At the r2SCAN level, delta-WN shows a W 5d partial density of states at the Fermi level per eV per W atom of 0.77 and a N 2p partial density of states at the Fermi level per eV per N atom of 0.16.
According to r2SCAN, K3Cd2OsO6 in C2/m has an electron occupation of the 2p subshell per oxygen atom of 5.1 and a mean energy of the filled oxygen 2p states measured from the valence band edge of -3.10 eV.
At the r2SCAN+rVV10 level, CaLa2N in R3m shows a N(EF) of 0.30 per eV per atom.
At the r2SCAN level, NbMoRh6 in P-6m2 shows an elastic constant C11 of 484 GPa, an elastic constant C12 of 179 GPa, an elastic constant C13 of 176 GPa, an elastic constant C33 of 541 GPa and an elastic constant C44 of 122 GPa.
According to r2SCAN+U+rVV10, CeFeCl6 in C2/m has a principal EFG component Vzz at the Fe site of 20.0 ×10²¹ V/m² and a (Vxx − Vyy)/Vzz at the Fe site of 0.13.
According to r2SCAN+U, Cs2Mo3O(PO4)(P2O7)2 in P2_1/m has an electron occupation of the 2p subshell per oxygen atom of 5.0 and a mean energy of the filled oxygen 2p states measured from the valence band edge of -4.67 eV.
At the HSE06 level, Cs2PO3F in Pnma shows a calculated minimum direct energy gap of 6.28 eV and a calculated band gap with SOC of 6.29 eV.
According to r2SCAN, HfNbRu2 in Pmma has a mean atomic volume of 16.3 A^3/atom.
According to r2SCAN, Ba2Au3In4Sb in P-4m2 has an electron occupation of the 5p subshell per indium atom of 2.3, a band center ε_5p − EF of occupied In states of -2.80 eV, an electron occupation of the 5s subshell per antimony atom of 1.6, a band center ε_5s − EF of occupied Sb states of -9.43 eV, an electron occupation of the 5p subshell per antimony atom of 3.6 and a band center ε_5p − EF of occupied Sb states of -3.28 eV.
According to r2SCAN, ZrPd5 in Cmmm has a formation energy per atom of -0.62 eV atom⁻¹.
At the r2SCAN level, La2SeSF2 in P4mm shows an incompressibility of 93 GPa.
At the r2SCAN level, WNiB in Pnma shows a real part ε1 of the complex permittivity for 633 nm light of 6.9 and an ε″(633 nm) of 29.